formula	space group	system	theory	remark	EB(As 3d) − EB(As 3d, perfect crystal) [eV]
zinc-blende GaAs	F-43m	vacancy of As next to interstitial H, charge +2, atom: As with 4 Ga at 2.40 to 2.50 Å, 4.0 Å from the defect	PBEsol ΔSCF on r²SCAN geometries	such values missed their lab check; one k-point can split like atoms by about 0.3 eV	0.55